Calculated properties

According to HISS, a •As≡Ga3 dangling bond with an added F, near the interface of HfO2 on GaAs(110) (1.1 Å into the GaAs from interface 2, the lower (110) face of GaAs against HfO2) (remark: one site in one model; a lower structure may be missing; the passivant doesn't stay bonded at the defect; the defect moves or rebonds away from this site; its depth differs with its charge; the same calculation in HSE06 missed its lab check) has an E_t − E_v (-1/-2), GaAs of 0.54 eV.